Calculated properties

Si₀.₅Ge₀.₅(100) with Si–Ge dimers carrying OH on the Si and H on the Ge, the Si end alternating from side to side along the row, recoil ejection of Si(OH) from the surface, kick along the outward normal to the group Si(OH) as a whole, which has 2 Si-Ge and 1 Si-Si bonds to the surface and whose Si lies 2.13 Å below the highest atom, 1.22 nm² cell at 0 K, one trajectory after a recoil of 8.098 eV; r2SCAN molecular dynamics; maximum pull-back force F_max(Si(OH)) 4.38 eV/Å; increase in Si(OH) height at maximum force F_max 1.11 Å; Si(OH) exit angle relative to the normal as it clears the surface 33 degrees; in-plane centre-of-mass kinetic energy of the Si(OH) group as it comes free 0.31 eV; ro-vibrational KE of Si(OH) upon detachment from the surface 0.15 eV; slab kinetic energy as Si(OH) clears the surface 0.65 eV